Computed values

gallium(III) phosphide, Mo(Ga) center, global-minimum configuration found for each charge state by HSE06 (remark: not checked against measurements) -> elastic dipole P at charge -1, Fermi level at the valence band maximum, with Pij = P δij (positive for expansion of the host) 0.4 eV